{"formula": "Ni3AgSn2Sb", "sg": "Cm", "xc": "MACE-MPA-0 (machine-learned potential)", "frequency of the lowest Γ-point optical mode (negative values denote imaginary frequencies) [cm-1]": 68.98}
{"formula": "HfFe5", "sg": "F-43m", "case": "-2% biaxial strain in the (001) plane", "xc": "r2SCAN", "volume per atom [Å³ per atom]": 13.0}